Computed values

When BeCN₂ (space group I4̄m2) (+1% strain applied along the [001] axis) is calculated with DFT (PBEsol), the energy relative to the unstrained cell is 0.949 meV/atom and the uniaxial stress, positive in tension is 4.059 GPa.

When KTlS2 (space group I4/mcm) is calculated with RPA@r²SCAN, the formation energy is -0.83 eV per atom.